{"formula": "SrRh2F11", "sg": "I4/mcm", "case": "(112) surface, ending in F over 2 F, 2 F and Rh", "xc": "r2SCAN", "displacement of surface fluorine atoms away from the middle of the slab [Å]": 0.09}
{"formula": "Heusler Co2FeSi(1 0 0) surface", "case": "top layer half a layer of FeSi, then 2 Co", "xc": "r2SCAN", "displacement of surface iron atoms away from the middle of the slab [Å]": -0.11, "displacement of surface silicon atoms away from the middle of the slab [Å]": -0.21}
{"formula": "reidite (ZrSiO4)", "sg": "I41/a", "case": "(001) surface, ending in 2 O over ZrSi", "xc": "r2SCAN", "displacement of surface oxygen atoms away from the middle of the slab [Å]": 0.02}
{"formula": "Rb2HgSnTe4", "sg": "I-42m", "case": "(110) surface, ending in half a plane of Rb over Te", "xc": "r2SCAN+rVV10", "displacement of surface rubidium atoms away from the middle of the slab [Å]": -0.28}
{"formula": "BaAgAsS3", "sg": "C2/m", "case": "(11-1) surface, ending in half a plane of S over As", "xc": "r2SCAN+rVV10", "displacement of surface sulfur atoms away from the middle of the slab [Å]": -0.16}
{"formula": "scheelite-type YVO4(0 0 1) surface", "case": "top layer 2 O, then YV", "xc": "r2SCAN", "displacement of surface oxygen atoms away from the middle of the slab [Å]": -0.02}
{"formula": "Hf4CN3", "sg": "Pm-3m", "case": "(110) surface, ending in half a plane of Hf2N2 over Hf2CN", "xc": "r2SCAN", "displacement of surface hafnium atoms away from the middle of the slab [Å]": -0.21, "displacement of surface nitrogen atoms away from the middle of the slab [Å]": -0.12}
{"formula": "tetragonal Sr6Bi3O2(0 0 1) surface", "sg": "No. 139", "case": "top layer Sr, then Bi", "xc": "r2SCAN+rVV10", "displacement of surface strontium atoms away from the middle of the slab [Å]": -0.06}
{"formula": "YCo(CN)6", "sg": "P63/mmc", "case": "(11-20) surface, ending in 2 C over 2 N and YCoC2N2", "xc": "r2SCAN", "displacement of surface carbon atoms away from the middle of the slab [Å]": -1.10}
{"formula": "monoclinic C2H10AlB5N2O10(0 1 0) surface", "sg": "No. 7", "case": "top layer H (out of OH), then O (out of OH) and H", "xc": "r2SCAN+rVV10", "displacement of surface hydrogen atoms away from the middle of the slab [Å]": 0.14}
{"formula": "C14H8AgN5", "sg": "C2/c", "case": "(110) surface, ending in Ag over N, H and N", "xc": "r2SCAN+rVV10", "displacement of surface silver atoms away from the middle of the slab [Å]": -0.65}
{"formula": "YbAg2", "sg": "I4/mmm", "case": "(101) surface, ending in Ag over Yb", "xc": "r2SCAN", "displacement of surface silver atoms away from the middle of the slab [Å]": -0.25}
{"formula": "LiZnPO4·H2O", "sg": "Pna21", "case": "(100) surface, ending in H (out of H2O) over OH (out of H2O), O, Zn and PO", "xc": "r2SCAN", "displacement of surface hydrogen atoms away from the middle of the slab [Å]": 0.19}
{"formula": "rhombohedral Mn2S3(11-26) surface", "sg": "No. 148", "case": "top layer 3 S, then 4 Mn", "xc": "r2SCAN", "displacement of surface sulfur atoms away from the middle of the slab [Å]": -0.04}
{"formula": "La5P4Se", "sg": "Immm", "case": "(001) surface, ending in half a plane of LaSe over P", "xc": "r2SCAN+rVV10", "displacement of surface lanthanum atoms away from the middle of the slab [Å]": -0.28, "displacement of surface selenium atoms away from the middle of the slab [Å]": 0.00}
{"formula": "monoclinic AgSc(SO4)2(1 1 0) surface", "sg": "No. 12", "case": "top layer O, then S and O", "xc": "r2SCAN", "displacement of surface oxygen atoms away from the middle of the slab [Å]": -0.09}
{"formula": "monoclinic Y2Al3Si2(0 0 1) surface", "sg": "No. 12", "case": "top layer half a layer of Al, then Al and Y", "xc": "r2SCAN", "displacement of surface aluminum atoms away from the middle of the slab [Å]": -0.06}
{"formula": "orthorhombic Cd2SnAs4(0 0 1) surface", "sg": "No. 62", "case": "top layer 2 As, then 2 Cd", "xc": "r2SCAN+rVV10", "displacement of surface arsenic atoms away from the middle of the slab [Å]": 0.24}
{"formula": "orthorhombic Fe5B2(1 1 1) surface", "sg": "No. 65", "case": "top layer B, then Fe", "xc": "r2SCAN", "displacement of surface boron atoms away from the middle of the slab [Å]": -0.02}
{"formula": "EuCuP", "sg": "P63/mmc", "case": "(10-11) surface, ending in half a plane of Eu over Cu", "xc": "r2SCAN", "displacement of surface europium atoms away from the middle of the slab [Å]": -0.25}
{"formula": "alpha-La(10-12) surface", "case": "top layer La, then 2 La", "xc": "r2SCAN", "displacement of surface lanthanum atoms away from the middle of the slab [Å]": -0.08}
{"formula": "trigonal ordered Mg0.8Cd0.2S(11-20) surface", "sg": "No. 156", "case": "top layer Mg4CdS5, then Mg4CdS5", "xc": "r2SCAN", "displacement of surface magnesium atoms away from the middle of the slab [Å]": -0.39, "displacement of surface cadmium atoms away from the middle of the slab [Å]": -0.30}
{"formula": "triclinic NbS2F2(0 0 1) surface", "sg": "No. 2", "case": "top layer S, then SF2", "xc": "r2SCAN+rVV10", "displacement of surface sulfur atoms away from the middle of the slab [Å]": 0.02}
{"formula": "monoclinic Mg2NiO3(1 3 1) surface", "sg": "No. 12", "case": "top layer Mg2NiO3, then Mg2NiO3", "xc": "r2SCAN+U", "displacement of surface oxygen atoms away from the middle of the slab [Å]": 0.02, "displacement of surface magnesium atoms away from the middle of the slab [Å]": -0.02, "displacement of surface nickel atoms away from the middle of the slab [Å]": -0.04}